Computed values

At the r2SCAN meta-GGA level, CoAuCl3 (space group R-3c, rhombohedral) shows an enthalpy of formation of -0.57 eV per atom.
At the r2SCAN+rVV10 level, TaMoTe4 (space group Pmn2_1, orthorhombic) shows a volume of 26.0 Å^3/atom.
According to r2SCAN meta-GGA, SrTiN2 (space group P4/nmm, tetragonal) has a density of 4.68 g cm⁻³ and an E_coh of 5.62 eV per atom.
According to r2SCAN meta-GGA, AuGaTe2 (space group Ibam, orthorhombic) has an enthalpy of formation of -0.30 eV per atom.
According to r2SCAN meta-GGA, Ba2Mn2Sb2O (space group P6_3/mmc, hexagonal) has a maximum spin polarization of the current over all directions of 0.0 %, a maximum altermagnetic splitting ΔE_max of 0.00 eV, an average AM spin splitting of 0.000 eV and an energy of the lowest non-altermagnetic order relative to the lowest altermagnetic order of -40.5 meV per magnetic atom.
At the r2SCAN meta-GGA level, Cs2Sn5Xe3S10 (space group C2/m, monoclinic) shows a density of 4.43 g cm⁻³, an energy relative to the most stable decomposition products of 64 meV atom⁻¹ and an E_coh of 2.93 eV per atom.
According to r2SCAN meta-GGA, ScNiRh2B (space group Pmma) has a net magnetic moment μ of 0.00 μ_B/atom.
According to r2SCAN+U+rVV10, alpha-vanadium oxysulfate (remark: the magnetic order is undecided) has a net magnetic moment μ of 0.14 μ_B/atom.